Calculated properties

| Crystal | Space group | Case | Method | Incompressibility [GPa] |
|---|---|---|---|---|
| hexagonal NiLuP | P-6m2 | - | r²SCAN | 141 |
| WIrP | P-62m | no spin | r²SCAN | 278 |
| orthorhombic Pd₂Ti | Immm | - | r²SCAN | 178 |
| monoclinic AlGaAu₂ | P2₁/m | - | r²SCAN | 110 |
| monoclinic CoMn₂O₆H | P2₁ | - | r2SCAN+rVV10 | 230 |
| trigonal AlSiP | P3m1 | - | r²SCAN | 91 |
| K2SO3 | P-3m1 | - | r2SCAN+rVV10 | 37 |
| cubic ReTa | Pm-3m | spin polarization neglected | r²SCAN | 299 |
| cubic La₈Se₇ | Fm-3m | - | r²SCAN | 64 |
| ZrRuAs | P-62m | - | r2SCAN+rVV10 | 207 |
| Pt2CuZn | I4/mmm | - | r²SCAN | 205 |
| orthorhombic Co₂Re₃CrB₃ | Amm2 | spin polarization neglected | r²SCAN | 362 |
| ScOsPdAl | F-43m | - | r²SCAN | 177 |
| monoclinic Ti₂SiP | P2₁/m | - | r²SCAN | 141 |
| triclinic ReO₅P | P-1 | - | r²SCAN | 77 |
| rhombohedral TlF₃ (thallium trifluoride) | R-3c | - | r2SCAN+rVV10 | 36 |
| cubic Au₂Li | Fd-3m | - | r²SCAN | 90 |
| cubic HfMg | Pm-3m | - | r²SCAN | 81 |
| cubic Li₂BeF₄ (lithium tetrafluoroberyllate) | Fd-3m | - | r²SCAN | 87 |
| EuTiN2 | Fd-3m | - | r²SCAN | 194 |
| hexagonal V₂TaN₃ | P-6m2 | - | r²SCAN | 348 |
| tetragonal CrHfGe | I4/mmm | - | r²SCAN | 128 |
| cubic LiCH₃ | I-43m | - | r²SCAN | 19 |
| trigonal Au₃CsS₂ | P-3m1 | - | r2SCAN+rVV10 | 18 |